When lead replacing arsenic (site 2 of 2) in hexagonal As$_3$Cs$_2$Mo$_3$ [#187] (1 in 12) is calculated with r²SCAN, the a-axis lattice constant is 10.94 Å, the c lattice constant is 4.460 Å, the average distance from the impurity site to the 4 nearest atoms is 2.960 Å and the per-atom volume change ΔV/V$_0$ is 1.851 %.

We ran r²SCAN+D3(BJ) on Zr substituting for In (4-fold site) in In3AlSe6 [Cm] (1 in 12) and found that its a-axis lattice constant is 6.835 Å, its lattice constant b is 3.931 Å, its c lattice constant is 19.25 Å, its average distance from the impurity site to the 4 nearest atoms is 2.661 Å and its per-atom volume change ΔV/V$_0$ is -0.756 %.